Simulation summary

At the DFT (r2SCAN) level, orthorhombic ScReSi [Pnma] shows a volume of 15.9 Å³/atom.
At the hybrid DFT (HSE06) level, CeSiBO5 [P31] shows a calculated Eg of 4.69 eV.
According to DFT (r2SCAN), antiperovskite Mn3InN [Pm-3m] has a density of 7.09 g/cm³, a decomposition energy (negative if stable) of -16 meV/atom, an atomization energy per atom of 3.71 eV per atom and a DOS at EF of 0.52 per eV per atom.
According to DFT (r2SCAN), tetragonal LiAlGeTe4 [I-4] has a rigidity modulus of 11 GPa and a Young's modulus of elasticity of 28 GPa.
According to r2SCAN+U, monoclinic LiNi3AlO5 [C2/m] has a maximum local magnetic moment of 1.68 Bohr magnetons, a saturation magnetisation μ_0M_s of 0.00 T and a ferromagnetic stabilization energy relative to the lowest competing magnetic order of -65 meV per magnetic atom.
According to DFT (PBEsol), the (100) antiperovskite Ti3AlN surface has a surface formation energy of 1.91 J/m^2.
At the r2SCAN with independent particles and HSE06's gap level, Bi2(SO4)3 [R-3] shows an Abbe's number of 38.9, a spread in the absorption edge across light polarizations of 0.00 eV, an independent-particle electronic dielectric constant of 2.77, a photovoltaic efficiency limit for an absorber thickness of 500 nm of 0.0 % and an α(589 nm) of 0.00 per μm.
According to DFT (r2SCAN), rhombohedral Ca2Ni7 [R-3m] has a formation energy from the elements of -0.10 eV per atom.
According to DFT (r2SCAN), monoclinic Zn3Ta2O8 [C2/c] (gap: G0W0, wavelength: 589, thickness: 500) has a calculated Kane energy EP of the lowest direct interband transition of 0.00 eV.
According to DFT (r2SCAN), cubic Mg2GeO4 (magnesium orthogermanate) [Fd-3m] has a lattice thermal conductivity κa at room temperature from r2SCAN BTE calculations of 34.25 W/m·K, a lattice thermal conductivity along the b axis at room temperature (BTE, r2SCAN) of 34.25 W/m·K, a κL,c(300 K) from DFT (r2SCAN) + phonon BTE of 34.25 W/m·K, a phonon mean free path at which the normalized cumulative κL reaches 0.5 (BTE with r2SCAN, T = 300 K) of 116.6 nm, an isotopically pure average lattice thermal conductivity at room temperature (r2SCAN, BTE) of 35.78 W/m·K and a τ_4ph⁻¹/τ_tot⁻¹ for heat-carrying modes (r2SCAN-BTE, T = 300 K) of 3.0 %.
According to r2SCAN+U+rVV10, monoclinic Ca2VCl6 [C2/m] (remark: the magnetic order is undecided) has a maximum local magnetic moment of 2.52 Bohr magnetons, a saturation magnetisation μ_0M_s of 0.15 T and a ferromagnetic stabilization energy relative to the lowest competing magnetic order of 0.0 meV per magnetic atom.
At the DFT (r2SCAN) level, monoclinic Pd(HF2)F4 [C2/c] shows a volume of 11.9 Å³/atom.